DFT results

formula & space group & system & method & result \\
\hline
RbCs$_2$Bi & #225 & - & r2SCAN & formation energy -0.44 eV per atom \\
Ca$_4$Zr$_3$PbO$_{12}$ & #229 & - & r2SCAN+rVV10 & electron effective mass 0.37 electron masses \\
LiBeP & #129 & ε_[001] = +1.5%, uniaxial & PBEsol & mean transverse strain -0.185 % \\
Cu2ZnCl4 & P-42m & - & AM05 & elastic Debye temperature 202.1 K \\